DFT results

| crystal | space group | case | theory | remark | result |
|---|---|---|---|---|---|
| LaPb₂Ru₂Sr | P4mm | - | DFT-PBEsol | - | Hill-averaged shear modulus GH 24.36 GPa; Young's modulus E in the Hill approximation 63.99 GPa; C11 117.8 GPa; C12 53.34 GPa; C13 29.74 GPa; C33 75.45 GPa |
| Hf₃In₃IrPd | P-6 | - | SevenNet-l3i5 (machine-learned potential) | - | Hill-averaged shear modulus GH 29.38 GPa; Young's modulus E in the Hill approximation 81.13 GPa; C11 154.6 GPa; C12 95.20 GPa; C13 93.82 GPa; C33 147.3 GPa |
| GeO₈Pb₂Zn₂ | C2/m | - | MACE-MPA-0+D3(BJ) (machine-learned potential) | - | Hill-averaged shear modulus GH 30.75 GPa; Young's modulus E in the Hill approximation 79.52 GPa; Poisson's ratio (Voigt–Reuss–Hill average) 0.293; longitudinal sound speed in the polycrystalline material 3.845 km s⁻¹; polycrystalline transverse sound velocity 2.079 km s⁻¹; Debye temperature ΘD from the average sound velocity 290.9 K |
| Co₈Hf₃Sc | R3m | - | MACE-MPA-0 (machine-learned potential) | - | Hill-averaged shear modulus GH 53.12 GPa; Young's modulus E in the Hill approximation 144.4 GPa; C11 245.1 GPa; C12 135.9 GPa; C13 130.8 GPa; C33 251.0 GPa |
| CdS₃Zn₂ | P3m1 | - | MACE-MPA-0 (machine-learned potential) | - | Hill-averaged shear modulus GH 22.94 GPa; Young's modulus E in the Hill approximation 61.18 GPa; C11 97.83 GPa; C12 41.97 GPa; C13 38.07 GPa; C33 120.8 GPa |
| Ni₅Si | P-62m | - | MACE-MPA-0 (machine-learned potential) | - | Hill-averaged shear modulus GH 60.81 GPa; Young's modulus E in the Hill approximation 165.3 GPa; C11 279.3 GPa; C12 169.4 GPa; C13 128.8 GPa; C33 352.1 GPa |
| GeHfO₈Ti₂ | Cmmm | - | DFT-PBEsol | - | Hill-averaged shear modulus GH 112.9 GPa; Young's modulus E in the Hill approximation 290.1 GPa; Poisson's ratio (Voigt–Reuss–Hill average) 0.285; longitudinal sound speed in the polycrystalline material 7.787 km s⁻¹; polycrystalline transverse sound velocity 4.272 km s⁻¹ |
| H₃Np | P-3m1 | - | MACE-MPA-0 (machine-learned potential) | doubtful | Hill-averaged shear modulus GH 48.46 GPa; Young's modulus E in the Hill approximation 119.9 GPa; Poisson's ratio (Voigt–Reuss–Hill average) 0.238; longitudinal sound speed in the polycrystalline material 3.739 km s⁻¹; polycrystalline transverse sound velocity 2.193 km s⁻¹; Debye temperature ΘD from the average sound velocity 337.2 K |
| P2Te3 | P-3m1 | on the lattice of As2Te3 | rev-vdW-DF2 | doubtful: it relaxed to a cell whose proportions differ from the given one's by over 8% | Hill-averaged shear modulus GH 11.96 GPa; Young's modulus E in the Hill approximation 27.96 GPa; Poisson's ratio (Voigt–Reuss–Hill average) 0.169 |
| Fr₂H₆Ti | P-3m1 | - | PET-MAD-S 1.6+D3(BJ) (machine-learned potential) | - | Hill-averaged shear modulus GH 8.99 GPa; Young's modulus E in the Hill approximation 23.00 GPa; C11 34.29 GPa; C12 13.30 GPa; C13 13.61 GPa; C33 17.14 GPa |
| ordered Hg₀.₄Mg₀.₆Se | R3m | - | SevenNet-0 (machine-learned potential) | - | Hill-averaged shear modulus GH 14.63 GPa; Young's modulus E in the Hill approximation 39.59 GPa; C11 69.21 GPa; C12 34.46 GPa; C13 30.95 GPa; C33 72.52 GPa |
| PdSiTi | Pnma | - | HSEsol | - | Hill-averaged shear modulus GH 103.5 GPa; Young's modulus E in the Hill approximation 263.8 GPa; Poisson's ratio (Voigt–Reuss–Hill average) 0.274; longitudinal sound speed in the polycrystalline material 6.854 km s⁻¹; polycrystalline transverse sound velocity 3.823 km s⁻¹; Debye temperature ΘD from the average sound velocity 522.7 K |
| GeO₄Ti | I-4 | - | MACE-MPA-0 (machine-learned potential) | - | Hill-averaged shear modulus GH 11.29 GPa; Young's modulus E in the Hill approximation 27.78 GPa; C11 40.11 GPa; C12 -9.08 GPa; C13 14.29 GPa; C33 50.34 GPa |
| PdSiS | Pca21 | - | SOGGA | - | Hill-averaged shear modulus GH 68.87 GPa; Young's modulus E in the Hill approximation 178.4 GPa; Poisson's ratio (Voigt–Reuss–Hill average) 0.295; longitudinal sound speed in the polycrystalline material 6.364 km s⁻¹; polycrystalline transverse sound velocity 3.429 km s⁻¹ |
| CuSi₂V₂ | P4/mbm | - | SevenNet-0 (machine-learned potential) | - | Hill-averaged shear modulus GH 65.99 GPa; Young's modulus E in the Hill approximation 174.9 GPa; C11 249.7 GPa; C12 131.4 GPa; C13 143.2 GPa; C33 184.8 GPa |
| Ni₂O₆Sr | P-31m | - | DFT-r2SCAN | - | Hill-averaged shear modulus GH 38.26 GPa; Young's modulus E in the Hill approximation 103.2 GPa; C11 188.4 GPa; C12 108.0 GPa; C13 77.82 GPa; C33 141.3 GPa |